Computed values

crystal	space group	system	method	remark	result
Si–Br bond-breaking reaction of Si(SiH3)3–Br, a cluster model for Si following halogen-based etching, with OH⁻(aq)	-	3 further explicit waters, etchant at 1 mol/L, direct path with no adduct	r²SCAN-D4/SMD//B3LYP-D4	this method missed its lab check; rough, as its top isn't a saddle	effective activation Gibbs energy at 25 °C (maximum rise above the lowest preceding minimum, reactants included) 31.8 kJ/mol; log10 of the reaction rate per bond in 1/s from the Eyring equation at 25 °C with 1 M etchant 7.2
reaction Ni(Me-amd)* → Ni(CH3NC(CH3)NCH2)* + H* on Al-terminated Ni2Al3(10-11)	-	Me-amd: N,N'-dimethylacetamidinate	optB88-vdW//rev-vdW-DF2	this method puts whole depositions too far uphill	ΔE_rxn (species adsorbed separately) -0.29 eV
bulk AlSb (F-43m) in which 1.56% of the aluminum sites are occupied by germanium (impurity density 2.7×10²⁰ cm⁻³)	-	periodic array of neutral dopants, at the undoped r2SCAN+rVV10 lattice, no spin-orbit coupling	r2SCAN	not checked against measurements	calculated mean energy of the in-gap impurity band above the valence band maximum 1.14 eV; calculated minimum energy E_min of the impurity-derived gap states (vs. VBM) 0.84 eV; calculated energy above the VBM of the top of the impurity band in the bandgap 1.23 eV; occupancy of the in-gap impurity band 51 %; percentage germanium character of the dopant-induced band in the gap 20 %; projection of the in-gap impurity band onto the atoms adjacent to Ge 49 %
interstitial oxygen near the interface between amorphous ZrO2 and the underlying amorphous Al2O3	-	4.3 Å into the amorphous ZrO2 from interface 1, bonded to 1 O + 2 Zr at charge +2, bonded to 3 Zr at charge -2	TASK	one site in one model; includes a wider rearrangement of the stack; the defect moves or rebonds away from this site; its depth differs with its charge; the same calculation in HSE06 missed its lab check	U_eff = E(q+1) + E(q−1) − 2E(q) at q = +1 -0.02 eV
amorphous 1:3:6 indium-gallium-zinc oxide	-	Ga atom (neighbours O at 1.85, 1.87 and 1.88 Å; H at 1.64 Å; nearest metal Zn at 3.07 Å; 1.64 Å from the defect) at an O vacancy holding one H (charge +1; as H on metal; the missing O was bonded to 1 Ga and 3 Zn; nearest metals Ga at 1.8 Å, Zn at 2.0 Å, Zn at 2.3 Å, Zn at 2.8 Å and Ga at 3.4 Å)	HSE06 ΔSCF on r²SCAN geometries	not checked against measurements; a learned potential made the glass; without the cell's charged background, about 0.2 eV higher per unit of positive charge	Ga 2p core-level binding energy shift relative to the Ga average in the defect-free film 0.25 eV
α-cristobalite SiO2(101) with a single-silanol density of 4.9 nm⁻²	-	band of the Mo-O stretch of O bonded to Mo (one mode per cell) at the reacting site before the step O-MoOCl3* + H → O-MoOCl2* + HCl (earlier: MoOCl4 binds at O-H and loses Cl as HCl), 1.6 nm² cell	r²SCAN+rVV10	such values missed their lab check in r2SCAN+rVV10	vibrational frequency in the harmonic approximation 1057 cm⁻¹; harmonic freq. (deuterated, H → D) 1057 cm⁻¹
amorphous In-Ga-Zn oxide (In:Ga:Zn = 4:1:1)	-	O atom (of a hydroxyl; neighbours In at 2.11 Å (which has 6 O), In at 2.29 Å (6 O), In at 2.38 Å (6 O); H at 0.980 Å; 0.98 Å from the defect) at interstitial H (charge +1; as a hydroxyl; nearest metals In at 2.4 Å, In at 2.6 Å, In at 2.7 Å, Ga at 2.8 Å and Ga at 2.8 Å)	r²SCAN ΔSCF	a learned potential made the glass; includes a lasting rearrangement of the glass; without the cell's charged background, about 0.2 eV higher per unit of positive charge	O 1s core-level binding energy shift relative to the O average in the defect-free film 1.14 eV
amorphous In-Zn-O with In:Zn = 1:5	-	Zn atom (bonded to 4 O; 3.10 Å from the defect) at interstitial H (charge -1; as a hydroxyl; nearest metals Zn at 2.4 Å, Zn at 2.4 Å, In at 2.6 Å, Zn at 2.7 Å and In at 2.9 Å)	HSE06 on r²SCAN geometries	such values missed their lab check; a learned potential made the glass; it may ionize in a larger cell; metals trap two of the electrons, and in HSE06 such forms are almost never as stable as charge +1	⁶⁷Zn NMR quadrupolar coupling parameter C_Q 21.7 MHz
amorphous 2:1:2 indium-gallium-zinc oxide	-	In atom (with a share of the trapped electrons; neighbours O at 2.07, 2.22, 2.27 and 2.46 Å; nearest metal In at 2.87 Å; 2.97 Å from the defect) at interstitial H (charge -1; as a hydroxyl; nearest metals Zn at 2.5 Å, In at 2.8 Å, In at 3.0 Å, In at 3.1 Å and Zn at 3.2 Å)	LAK on r²SCAN geometries	such values missed their lab check, which had only other elements; a learned potential made the glass; metals trap two of the electrons, and in HSE06 such forms are almost never as stable as charge +1	C_Q(¹¹⁵In) -333 MHz; η_Q 0.18
amorphous In-Ga-O with In:Ga = 1:2	-	14 O atoms (those within 4 Å of the defect) at an O vacancy (charge 0; the missing O was bonded to 1 In and 2 Ga; nearest metals Ga at 1.7 Å, In at 1.8 Å, Ga at 2.4 Å, Ga at 3.4 Å and Ga at 3.4 Å)	r2SCAN	not checked against measurements; a learned potential made the glass; it may ionize in a larger cell	mean O 1s binding energy shift in the initial-state approximation, relative to the same atoms without the defect 0.04 eV
amorphous Ga-Zn-O with Ga:Zn = 2:1	-	O atom (bonded to 3 Ga; 2.87 Å from the defect) at an O vacancy (charge 0; the missing O was bonded to 2 Ga and 1 Zn; nearest metals Ga at 1.2 Å, Ga at 1.5 Å, Zn at 2.7 Å, Ga at 3.5 Å and Zn at 3.6 Å)	LAK on r²SCAN geometries	such values missed their lab check; a learned potential made the glass; includes a lasting rearrangement of the glass	electric quadrupole coupling constant C_Q of the O-17 nucleus 5.53 MHz
HfO2	Pca21	C on O's site next to Y on Hf's site, charge +1, at a 3-fold site of O, C1 symmetry, local vibrational mode: the only one	r2SCAN	its lab check passed, but had no case like this	Δω_harm (¹²C→¹³C at defect C) -30.4 cm⁻¹